Simulation summary

RPBE on rescaled rev-vdW-DF2 geometries gives S substituting for one Ti atom at a depth of 1.1 Å in Si/Ti-terminated Ti$_5$Si$_3$(0001) (S moves off-site on relaxation) (remark: the same calculation in rev-vdW-DF2 missed its lab check on pure metals; metastable, as the impurity lies over 1 eV lower away from the site) a reaction energy for substituting S for Ti, consuming H$_2$S(g) and releasing H$_2$(g) and Ti(s) of 2.87 eV and a segregation energy relative to the equivalent site 3.8 Å below the surface (negative if this site is favored) of -0.04 eV.
RPBE on r2SCAN geometries gives substitutional Ga on the W site in amorphous W$_{36}$Si$_{14}$N$_{50}$ (sample mean, one value per site) (remark: not checked against measurements; a learned potential made the glass; the glass settled further at some sites) an energy of substitution with Ga and W chemical potentials taken from the bulk elements of 0.20 eV.
rev-vdW-DF2 gives Ga-doped Ru(10-11) (one substitutional dopant, site 2.3 Å below the surface) (remark: this method missed its lab check on pure metals) an E$_{subst}$ for Ga replacing Ru, with μ(Ga) = E(GaH$_3$, gas) − (3/2)E(H$_2$, gas) and μ(Ru) = E(solid Ru) per atom of -1.33 eV and a segregation energy relative to the equivalent site 4.4 Å below the surface (negative if this site is favored) of 0.17 eV.
r2SCAN+rVV10 on rescaled rev-vdW-DF2 geometries gives Hf in place of one Si atom 2.1 Å below the Sc-terminated ScSi(010) surface (axes c < a < b, Hf relaxes off the site) (remark: the same calculation in rev-vdW-DF2 missed its lab check on pure metals; a host atom moved far off its site) an E$_f$(Hf_Si) with respect to solid Hf and Si of 3.30 eV.
RPBE on rescaled rev-vdW-DF2 geometries gives the Al-terminated (001) surface of θ-CuAl$_2$ with one first-layer Al atom replaced by Sc (remark: the same calculation in rev-vdW-DF2 missed its lab check on pure metals; run without spin, though it may be magnetic) an E$_f$(Sc_Al) with respect to solid Sc and Al of -0.67 eV and a segregation energy relative to the equivalent site 4.7 Å below the surface (negative if this site is favored) of 0.06 eV.
RPBE on r2SCAN geometries gives substitutional K on the Ta site in amorphous TaB$_2$ (sample mean, one value per site) (remark: not checked against measurements; a learned potential made the glass) an energy of substitution with K and Ta chemical potentials taken from the bulk elements of 5.62 eV.
PBEsol on r2SCAN geometries gives Zr on Cu's site in amorphous Cu50Zr50 (mean over sites) (remark: not checked against measurements; a learned potential made the glass) an energy of substitution with Zr and Cu chemical potentials taken from the bulk elements of 1.19 eV.
BEEF-vdW on rescaled rev-vdW-DF2 geometries predicts that Ga_Si in ZrSi$_2$(021) (Si termination, depth 0.4 Å) (axes c < a < b) (remark: the same calculation in rev-vdW-DF2 missed its lab check on pure metals) has an E$_{subst}$ for Ga replacing Si, with μ(Ga) = E(GaH$_3$, gas) − (3/2)E(H$_2$, gas) and μ(Si) = E(solid Si) per atom of -1.33 eV and a segregation energy relative to the equivalent site 5.3 Å below the surface (negative if this site is favored) of -0.25 eV.
r2SCAN+rVV10 on rescaled rev-vdW-DF2 geometries gives H-doped Ir(100) (one substitutional dopant, site 1.8 Å below the surface) (H relaxed to one side of the vacancy, including the energy of vacancy formation) (remark: the same calculation in rev-vdW-DF2 missed its lab check on pure metals; the real surface reconstructs, unlike this one; metastable, as the impurity lies lower away from the site) an E$_{subst}$(H_Ir) relative to ½ H$_2$(g) and Ir(s) of 1.76 eV and a segregation energy relative to the equivalent site 3.8 Å below the surface (negative if this site is favored) of -0.24 eV.
r2SCAN+rVV10 on rescaled rev-vdW-DF2 geometries gives Cu_Al in NiAl(100) (Al termination, depth 2.9 Å) (remark: the same calculation in rev-vdW-DF2 missed its lab check on pure metals; the clean slab may be magnetic) an E$_f$(Cu_Al) with respect to solid Cu and Al of 1.00 eV.
BEEF-vdW on rescaled rev-vdW-DF2 geometries gives Ni-doped Ti(0001) (one substitutional dopant, site 2.2 Å below the surface) (remark: the same calculation in rev-vdW-DF2 missed its lab check on pure metals; magnetic, but relaxed without spin) a substitution energy E$_{sub}$ (Ni from FM bulk Ni, Ti to bulk Ti) of -0.19 eV and a segregation energy relative to the equivalent site 4.5 Å below the surface (negative if this site is favored) of 0.01 eV.
RPBE on r2SCAN geometries predicts that substitutional Bi on the W site in amorphous W$_{36}$Si$_{14}$N$_{50}$ (sample mean, one value per site) (remark: not checked against measurements; a learned potential made the glass) has an energy of substitution with Bi and W chemical potentials taken from the bulk elements of 2.56 eV.
BEEF-vdW on rescaled rev-vdW-DF2 geometries predicts that Sc-doped W(100) (one substitutional dopant, site 1.5 Å below the surface) (remark: the same calculation in rev-vdW-DF2 missed its lab check on pure metals) has an E$_f$(Sc_W) with respect to solid Sc and W of 0.54 eV and a segregation energy relative to the equivalent site 4.6 Å below the surface (negative if this site is favored) of -0.13 eV.
BEEF-vdW on rescaled rev-vdW-DF2 geometries gives C49-TiSi$_2$(021), Si-terminated, with one top-plane Si replaced by Mg (axes labelled so that a < c < b) (remark: the same calculation in rev-vdW-DF2 missed its lab check on pure metals; the real surface would probably be partly covered by its own adatoms; metastable, as the impurity lies lower away from the site) an E$_f$(Mg_Si) with respect to solid Mg and Si of 0.09 eV and a segregation energy relative to the equivalent site 5.4 Å below the surface (negative if this site is favored) of -1.20 eV.
rev-vdW-DF2 predicts that Pd_Si in TaSi$_2$(10-12) (Si termination, depth 0.4 Å) (remark: this method missed its lab check on pure metals) has an E$_f$(Pd_Si) with respect to solid Pd and Si of 0.58 eV and a segregation energy relative to the equivalent site 4.2 Å below the surface (negative if this site is favored) of -0.61 eV.
PBEsol on r2SCAN geometries gives La on Ru's site in amorphous Ru72B28 (mean over sites) (remark: not checked against measurements; a learned potential made the glass) an energy of substitution with La and Ru chemical potentials taken from the bulk elements of 1.21 eV.
BEEF-vdW on rescaled rev-vdW-DF2 geometries gives a single palladium atom in place of N in the top plane of the TiN (100) surface (Pd moves off-site on relaxation) (remark: the same calculation in rev-vdW-DF2 missed its lab check on pure metals) a substitutional formation energy of Pd on the N site relative to bulk Pd and NH$_3$(g) − 3/2 H$_2$ of 1.35 eV and a segregation energy relative to the equivalent site 4.3 Å below the surface (negative if this site is favored) of -4.62 eV.
RPBE on rescaled rev-vdW-DF2 geometries predicts that Sb-doped Mo(111) (one substitutional dopant, site 2.5 Å below the surface) (remark: the same calculation in rev-vdW-DF2 missed its lab check on pure metals) has an E$_{subst}$ for Sb replacing Mo, with μ(Sb) = E(SbH$_3$, gas) − (3/2)E(H$_2$, gas) and μ(Mo) = E(solid Mo) per atom of 0.45 eV and a segregation energy relative to the equivalent site 5.2 Å below the surface (negative if this site is favored) of 0.26 eV.
RPBE on rescaled rev-vdW-DF2 geometries predicts that one Zr atom filling a single Co vacancy 3.8 Å beneath the Co/Si-terminated (110) facet of CoSi$_2$ (Zr moves off-site on relaxation) (remark: the same calculation in rev-vdW-DF2 missed its lab check on pure metals) has an incorporation energy of Zr in place of Co with respect to crystalline Zr and ferromagnetic crystalline Co of 1.98 eV.
RPBE on r2SCAN geometries predicts that Sb on W's site in amorphous W4N (mean over sites) (remark: not checked against measurements; a learned potential made the glass) has an energy of substitution with Sb and W chemical potentials taken from the bulk elements of 1.26 eV.
r2SCAN+rVV10 on rescaled rev-vdW-DF2 geometries predicts that substitutional I on the Si site 4.5 Å below the Mo/Si-terminated (110) surface of tetragonal MoSi$_2$ (remark: the same calculation in rev-vdW-DF2 missed its lab check on pure metals) has an I-for-Si substitutional energy with μ(I) = E(HI, gas) − ½E(H$_2$, gas) and μ(Si) = E(solid Si) per atom of 4.88 eV.
r2SCAN predicts that substitutional Be on the Ta site in amorphous Ru$_{50}$Ta$_{50}$ (sample mean, one value per site) (remark: not checked against measurements; a learned potential made the glass; only 2 sites gave a value) has an energy of substitution with Be and Ta chemical potentials taken from the bulk elements of 0.68 eV.
PBEsol on r2SCAN geometries gives substitutional In on the W site in amorphous W$_{64}$B$_{20}$N$_{16}$ (sample mean, one value per site) (remark: not checked against measurements; a learned potential made the glass) an energy of substitution with In and W chemical potentials taken from the bulk elements of 2.37 eV.
r2SCAN+rVV10 on rescaled rev-vdW-DF2 geometries gives H_Si in IrSi(011) (Si termination, depth 2.7 Å) (cell edges b₀ < a₀ < c₀) (remark: the same calculation in rev-vdW-DF2 missed its lab check on pure metals) an E$_{subst}$(H_Si) relative to ½ H$_2$(g) and Si(s) of 2.96 eV.
BEEF-vdW on rescaled rev-vdW-DF2 geometries predicts that Pd in place of one Cu atom in the top plane of the Cu(100) surface (remark: the same calculation in rev-vdW-DF2 missed its lab check on pure metals) has an E$_f$(Pd_Cu) with respect to solid Pd and Cu of -0.42 eV and a segregation energy relative to the equivalent site 5.4 Å below the surface (negative if this site is favored) of 0.00 eV.
r2SCAN+rVV10 on rescaled rev-vdW-DF2 geometries predicts that one Pt atom filling a single Si vacancy 0.7 Å beneath the Si/Ti-terminated (210) facet of TiSi (b shortest, a longest axis (b < c < a)) (remark: the same calculation in rev-vdW-DF2 missed its lab check on pure metals) has an E$_f$(Pt_Si) with respect to solid Pt and Si of 0.12 eV and a segregation energy relative to the equivalent site 5.0 Å below the surface (negative if this site is favored) of -0.30 eV.
r2SCAN predicts that substitutional V on the Ru site in amorphous Ru$_{80}$P$_{20}$ (sample mean, one value per site) (remark: not checked against measurements; a learned potential made the glass) has an energy of substitution with V and Ru chemical potentials taken from the bulk elements of -1.19 eV.
rev-vdW-DF2 predicts that a δ-Ni$_2$Si(100) slab with one atom of its terminating Ni plane replaced by Zr (cell edges b₀ < a₀ < c₀) (remark: this method missed its lab check on pure metals; the clean slab may be magnetic) has an incorporation energy of Zr in place of Ni with respect to crystalline Zr and ferromagnetic crystalline Ni of -0.12 eV.
RPBE on r2SCAN geometries predicts that substitutional Mg on the W site in amorphous W$_{36}$Si$_{14}$N$_{50}$ (sample mean, one value per site) (remark: not checked against measurements; a learned potential made the glass; the glass settled further at some sites) has an energy of substitution with Mg and W chemical potentials taken from the bulk elements of -0.96 eV.
PBEsol on r2SCAN geometries gives substitutional Pt on the Ni site in amorphous Ni$_{55}$W$_{45}$ (sample mean, one value per site) (remark: not checked against measurements; a learned potential made the glass) an energy of substitution with Pt and Ni chemical potentials taken from the bulk elements of -0.10 eV.
rev-vdW-DF2 gives Rh in place of one Ta atom in the top plane of the Ta(110) surface (remark: this method missed its lab check on pure metals) an E$_f$(Rh_Ta) with respect to solid Rh and Ta of -1.38 eV and a segregation energy relative to the equivalent site 4.6 Å below the surface (negative if this site is favored) of -0.01 eV.
rev-vdW-DF2 gives substitutional Ag on the Ta site 0.6 Å below the N-terminated ε-TaN(10-11) surface (Ag moves off-site on relaxation) (remark: this method missed its lab check on pure metals; metastable, as the impurity lies lower away from the site) an E$_f$(Ag_Ta) with respect to solid Ag and Ta of 2.28 eV.